Calculated properties

fluorinated α-Al2O3(0001), with 10.2 F per nm², reaction Al* + 3 F* + HI(g) → Al vacancy + AlF2I(g) + HF(g) at a top Al atom (originally bonded to 3 F and 3 O), in a rebuilt form of the surface, 1.37 nm² cell by rev-vdW-DF2//r²SCAN+rVV10 (remark: r2SCAN+rVV10 missed its lab check on which materials etch; the starting site has a lower form; the surface has many rebuilt forms, and lower ones may exist) => ΔE_overall per atom removed 4.37 eV
chlorine-terminated m-HfO2(-111) with a Cl surface density of 9.2 nm⁻², reaction Hf* + 4 Cl* + 2 HNMe2(g) → Hf vacancy + HfCl2(NMe2)2(g) + 2 HCl(g) at a top Hf atom (originally bonded to 4 O and 3 Cl), A = 1.31 nm² per surface cell by rev-vdW-DF2//r²SCAN+rVV10 (remark: r2SCAN+rVV10 missed its lab check on which materials etch; includes the strain of a crowded layer; may include a rearrangement of the surface) => ΔE_overall per atom removed 2.31 eV